Simulation summary

HSE06 hybrid DFT run on Ga DB (N_3 back-bonds) with added S, SiO2 on polar GaN, near-interface, d = 0.7 Å into GaN, interface 1: Ga-polar GaN(0001)/SiO2 (remark: one site in one model; the passivant also bonds to other atoms; this method missed its lab check) finished: Fermi contact coupling of 33S at the atom carrying the most spin, charge state 0 = 26.9 MHz
HSE06 hybrid DFT run on O vacancy with added S near the amorphous HfO2/amorphous SiO2 interface, 0.3 Å into the a-HfO2 from interface 1 (remark: one site in one model; this method missed its lab check) finished: Fermi contact coupling of 33S at the atom carrying the most spin, charge state +3 = 55.5 MHz